According to r2SCAN ΔSCF on r2SCAN+rVV10 geometries, a surface Ga atom (bonded to 3 O, and to N of the adsorbate; 0.3 Å below the adsorbate-free surface's top heavy atom) beside reacted SiH(NMe2)3 (split into C4H12N2Si (on Ga and O), H (on Ga) and C2H6N (on Ga)) on pristine (010) facet of β-phase Ga2O3 (coverage 0.73 per nm²) (remark: its lab check passed, but had no case like this; the surface is metastable, as it has a lower form; other products may be lower) has a core-level Ga 2p3/2 binding-energy shift (relative to the substrate's own line) of 0.11 eV, an initial-state part of the Ga 2p3/2 shift (relative to the substrate's own line) of 0.29 eV and a final-state (screening) part of the Ga 2p3/2 shift (relative to the substrate's own line) of -0.18 eV. According to PBEsol ΔSCF on r2SCAN+rVV10 geometries, a Ga atom (in C2H6Ga; bonded to 2 C, and to F and O of the surface) of reacted GaMe3 (split into C2H6Ga (on F and O) and CH3 (on Zn)) on ZnO(10-10) (wurtzite), fluorinated, 11.9 F per square nanometre (coverage 0.75 per nm²) (remark: not checked against measurements; the surface is metastable, as it has a lower form; other products may be lower) has a core-level Ga 2p3/2 binding-energy shift (relative to Ga bonded to 3 C in gaseous GaMe3) of 0.24 eV. According to PBEsol ΔSCF on r2SCAN+rVV10 geometries, a surface Ga atom (bonded to 3 O, and to N of the adsorbate; 1.1 Å below the adsorbate-free surface's top heavy atom) beside the adsorbed product of the step O-Zr(C5H5)(NMe2)2* + H2O → O-Zr(C5H5)(NMe2)(OH)* + HNMe2 (earlier: ZrCp(NMe2)3 binds at O-H and loses NMe2 as HNMe2) on amorphous InGaZnO4 with a surface OH density of 6.9 nm⁻² (coverage 0.86 per nm²) (remark: its lab check passed, but had no case like this; one small patch, and a learned potential made the glass; the surface is metastable, as it has a lower form; the product may have lower forms) has a core-level Ga 2p3/2 binding-energy shift (relative to the substrate's own line) of 0.21 eV. According to r2SCAN ΔSCF on r2SCAN+rVV10 geometries, a surface Ga atom (bonded to 4 N, and to Al of the adsorbate; 1.2 Å below the adsorbate-free surface's top heavy atom) beside intact adsorbed AlCl3 on bare GaN(10-10) surface (coverage 1.01 per nm²) (remark: its lab check passed, but had no case like this; at best metastable, as a reacted form is lower) has a core-level Ga 2p3/2 binding-energy shift (relative to the substrate's own line) of 0.22 eV, an initial-state part of the Ga 2p3/2 shift (relative to the substrate's own line) of 0.28 eV and a final-state (screening) part of the Ga 2p3/2 shift (relative to the substrate's own line) of -0.06 eV. At the HSE06 ΔSCF on r2SCAN+rVV10 geometries level, a Ga atom (in C4H10Ga; bonded to 2 C, and to Ge of the surface) of reacted GaEt3 (split into C4H10Ga (on Ge) and C2H5 (on Si)) on p(2×2) asymmetric-dimer phase of clean Si0.5Ge0.5(100) (coverage 0.82 per nm²) (remark: not checked against measurements; one random arrangement of the alloy; other products may be lower) shows a core-level Ga 2p3/2 binding-energy shift (relative to Ga bonded to 3 C in gaseous GaEt3) of -0.84 eV. According to PBEsol ΔSCF on r2SCAN+rVV10 geometries, a Ga atom (in CH3Ga; bonded to C, and to 3 O of the surface) of the adsorbed product of the step O-H* + O-GaMe2* → (O)2GaMe* + CH4 (earlier: GaMe3 binds at O-H and loses Me as CH4) on hydroxylated α-Al2O3(0001), with 15.3 bridging OH per nm² (coverage 0.73 per nm²) (remark: not checked against measurements; the product may have lower forms) has a core-level Ga 2p3/2 binding-energy shift (relative to Ga bonded to 3 C in gaseous GaMe3) of -2.00 eV. At the RPBE ΔSCF on r2SCAN+rVV10 geometries level, a Ga atom (in C2H5Ga; bonded to C, and to 3 Pt of the surface) of reacted GaEt3 (split into C2H5Ga (on Pt) and 2 × C2H5 (on Pt)) on bare Pt(111) (coverage 0.94 per nm²) (remark: not checked against measurements; other products may be lower) shows a core-level Ga 2p3/2 binding-energy shift (relative to Ga bonded to 3 C in gaseous GaEt3, after adding the adsorbate-free surface's work function) of -0.85 eV. At the HSE06 ΔSCF on r2SCAN+rVV10 geometries level, a surface Ga atom (bonded to 3 As, and to N of the adsorbate; 0.2 Å below the adsorbate-free surface's top heavy atom; one of 2 alike) beside intact adsorbed Zr(NMe2)4 on bare GaAs(110) surface (coverage 0.74 per nm²) (remark: its lab check passed, but had no case like this) shows a core-level Ga 2p3/2 binding-energy shift (relative to the substrate's own line) of 0.00 eV. At the HSE06 ΔSCF on r2SCAN+rVV10 geometries level, a Ga atom (in C2H4Ga; bonded to 2 C, and to 2 O of the surface) of the adsorbed product of the step O-GaEt2* → O-Ga(CH2CH2)* + C2H6 (earlier: GaEt3 binds at O-H and loses Et as C2H6) on α-cristobalite SiO2(101) with 4.9 single silanols per nm² (coverage 0.61 per nm²) (remark: not checked against measurements; the product may have lower forms) shows a core-level Ga 2p3/2 binding-energy shift (relative to Ga bonded to 3 C in gaseous GaEt3) of 0.44 eV. At the PBEsol ΔSCF on r2SCAN+rVV10 geometries level, a Ga atom (in C2H6Ga; bonded to 2 C, and to 3 Al of the surface) of the adsorbed product of the step GaMe3 → GaMe2* + Me* on clean Al(111) (coverage 0.91 per nm²) (remark: not checked against measurements; the product may have lower forms) shows a core-level Ga 2p3/2 binding-energy shift (relative to Ga bonded to 3 C in gaseous GaMe3, after adding the adsorbate-free surface's work function) of -2.73 eV. According to r2SCAN ΔSCF on r2SCAN+rVV10 geometries, a Ga atom (in C2H6Ga; bonded to 2 C, and to As of the surface) of reacted GaMe3 (split into C2H6Ga (on As) and CH3 (on Ga)) on bare In0.5Ga0.5As(110) surface (coverage 0.69 per nm²) (remark: not checked against measurements; the alloy is an ordered stand-in; other products may be lower) has a core-level Ga 2p3/2 binding-energy shift (relative to Ga bonded to 3 C in gaseous GaMe3) of -0.87 eV, an initial-state part of the Ga 2p3/2 shift (relative to Ga bonded to 3 C in gaseous GaMe3) of 1.41 eV and a final-state (screening) part of the Ga 2p3/2 shift (relative to Ga bonded to 3 C in gaseous GaMe3) of -2.28 eV. At the PBEsol ΔSCF on r2SCAN+rVV10 geometries level, a Ga atom (in C2H6Ga; bonded to 2 C, and to N and Ti of the surface) of the adsorbed product of the step GaMe3 → GaMe2* + Me* on bare TiN(100) surface (coverage 0.86 per nm²) (remark: not checked against measurements; the program warned about the relaxation's electronic state; the product may have lower forms) shows a core-level Ga 2p3/2 binding-energy shift (relative to Ga bonded to 3 C in gaseous GaMe3, after adding the adsorbate-free surface's work function) of -3.98 eV. At the PBEsol ΔSCF on r2SCAN+rVV10 geometries level, a Ga atom (in BrGa; bonded to Br, and to 3 Cu of the surface) of reacted GaBr3 (split into BrGa (on Cu) and 2 × Br (on Cu)) on clean Cu(111) (coverage 1.14 per nm²) (remark: not checked against measurements; other products may be lower) shows a core-level Ga 2p3/2 binding-energy shift (relative to Ga bonded to 3 Br in gaseous GaBr3, after adding the adsorbate-free surface's work function) of -3.75 eV. At the PBEsol ΔSCF on r2SCAN+rVV10 geometries level, a Ga atom (in GaHO; bonded to O, and to 3 O of the surface) of the adsorbed product of the step O-H* + O-Ga(OH)2* → (O)2Ga(OH)* + H2O (earlier: GaMe3 binds at O-H and loses Me as CH4, then H2O replaces the grafted group's Me with OH, releasing CH4 (twice)) on hydroxylated m-HfO2(-111) with terminal and bridging OH coverages of 2.3 and 2.3 nm⁻² (coverage 0.76 per nm²) (remark: not checked against measurements; the product may have lower forms) shows a core-level Ga 2p3/2 binding-energy shift (relative to Ga bonded to 3 C in gaseous GaMe3) of -0.34 eV.